Within TASK, 4H-zinc monosulfide is found to have a calculated excess of the least direct gap over the band gap in TASK of 0.00 eV. Within TASK, Ba5Sr2O5(O2)2 [I4/mmm] is found to have a calculated excess of the least direct gap over the band gap in TASK of 0.39 eV.